First-principles data

At the HSE level, Li2TeI6 [R-3] shows a theoretical least direct gap of 2.63 eV. At the r²SCAN level, Ni4SrP3 [P4/mmm] shows a volume of 15.0 Å³ per atom. At the r²SCAN level, the (101) surface plane of CuLaSbO [P4/nmm] shows a work function of 3.49 eV. According to r²SCAN, the (112) surface plane of PaYO4 [I41/amd] has a surface energy of 0.95 J/m².